[HSE06+D3] SiF4 [C2/c]: mean electron effective mass = 0.64 electron masses